Simulation summary

[rev-vdW-DF2] intermetallic Rh3CuAl2 in P4/mmm: mean density of states in a window of roughly ±0.4 eV centred on EF = 0.589 states/eV per atom
[PBEsol] FeSi-type RuSi in P213, Rh substituting for Ru, 1 in 16 (remark: doubtful): total spin magnetic moment of the cell = 0.158 μ_B, largest atomic spin magnetic moment = 0.024 μ_B
[HSE06] IrAl3 in P63/mmc, Ga substituting for Al (11-fold site), 4.17% Ga: mean density of states in a window of roughly ±0.4 eV centred on EF = 0.174 states/eV per atom
[PBEsol] TlCrVI6 in P312, (11-20) surface, 10.6 Å film: IP = 5.05 eV